First-principles data

When Co₆Li₁₁O₁₈ in P1 is calculated with r2SCAN+U (remark: the magnetic order is undecided), the magnetic moment is 0.0 Bohr magnetons per atom. We ran r2SCAN+rVV10 on Ba3PtS5 in P63/mcm and found that its magnetic moment is 0.0 Bohr magnetons per atom. When K₂NiSb₂ in Cmcm is calculated with r2SCAN meta-GGA, the magnetic moment is 0.0 Bohr magnetons per atom. We ran r2SCAN+rVV10 on Zr6CI12 in R-3 and found that its magnetic moment is 0.0 Bohr magnetons per atom. When inverse perovskite Ba3PbO in Pm-3m is calculated with DFT (PBE), the magnetic moment is 0.0 Bohr magnetons per atom. When GaScZn in Pnma is calculated with r2SCAN meta-GGA (remark: the magnetic order is undecided), the magnetic moment is 0.1 Bohr magnetons per atom. When CuKTe₃Th in Cmcm is calculated with r2SCAN+rVV10, the magnetic moment is 0.0 Bohr magnetons per atom. When Ba₆NiZn₃ in C2/m is calculated with r2SCAN meta-GGA, the magnetic moment is 0.1 Bohr magnetons per atom. We ran r2SCAN+rVV10 on gallium antimonate (GaSbO₄) in I4₁md and found that its magnetic moment is 0.0 Bohr magnetons per atom. We ran PBE0 on AgF₄Rb in P4₂/m and found that its magnetic moment is 0.0 Bohr magnetons per atom. We ran DFT (PBE) on Nb₂Ni₄Pt₃Ti in Cm and found that its magnetic moment is 0.0 Bohr magnetons per atom. When Ni₃Sb₂Te₂ in Cm is calculated with r2SCAN meta-GGA, the magnetic moment is 0.0 Bohr magnetons per atom. When OPrS in Cmce is calculated with DFT (PBE) (remark: 4f moments left out), the magnetic moment is 0.0 Bohr magnetons per atom. We ran r2SCAN meta-GGA on KLa2FeO4 in P-3m1 (remark: the magnetic order is undecided) and found that its magnetic moment is 0.4 Bohr magnetons per atom. When MnRuSn₄ in I422 is calculated with r2SCAN meta-GGA (remark: the magnetic order is undecided), the magnetic moment is 0.0 Bohr magnetons per atom. When RbK2FeF6 in Fm-3m is calculated with r2SCAN+U (remark: the magnetic order is undecided), the magnetic moment is 0.5 Bohr magnetons per atom. We ran r2SCAN+U on NiO₅Sr₄ in R-3m and found that its magnetic moment is 0.2 Bohr magnetons per atom. When Zn2Hf5O11F2 in P1 is calculated with HSE06 hybrid DFT, the magnetic moment is 0.0 Bohr magnetons per atom. When Chevrel-phase CuMo₆S₈ is calculated with r2SCAN meta-GGA, the magnetic moment is 0.0 Bohr magnetons per atom. We ran r2SCAN meta-GGA on ClFe₃O₆Sr₂ in P-42₁m and found that its magnetic moment is 0.0 Bohr magnetons per atom. When BBeCo in P4/nmm is calculated with DFT (PBE), the magnetic moment is 0.0 Bohr magnetons per atom. When Cs2AgBiI6 in I4/m is calculated with r2SCAN meta-GGA, the magnetic moment is 0.0 Bohr magnetons per atom. We ran r2SCAN+rVV10 on Ag₃S₄Ta in Pmn2₁ and found that its magnetic moment is 0.0 Bohr magnetons per atom. We ran r2SCAN+U on CdNa₂O₂ in C2/c and found that its magnetic moment is 0.0 Bohr magnetons per atom. When CoGaIr₄W₂ in P4/mmm is calculated with r2SCAN meta-GGA, the magnetic moment is 0.0 Bohr magnetons per atom. When Al₂CaO₆Th in Pmc2₁ is calculated with HSE06 hybrid DFT, the magnetic moment is 0.0 Bohr magnetons per atom. We ran DFT (PBE) on Ge₄Rh₃Sc₄ in C2/m and found that its magnetic moment is 0.0 Bohr magnetons per atom. We ran r2SCAN meta-GGA on Fe₃K₂NaSe₄ in C2 and found that its magnetic moment is 0.0 Bohr magnetons per atom. When BaP₂ in C222₁ is calculated with r2SCAN+rVV10, the magnetic moment is 0.0 Bohr magnetons per atom. When KLaO₄Pd in P4/nmm is calculated with r2SCAN meta-GGA, the magnetic moment is 0.0 Bohr magnetons per atom. We ran HSE06 hybrid DFT on Hf₄Li₂O₉ in C2/m and found that its magnetic moment is 0.0 Bohr magnetons per atom. When CoFe₃KO₇ in P3 is calculated with PBE+U, the magnetic moment is 0.0 Bohr magnetons per atom.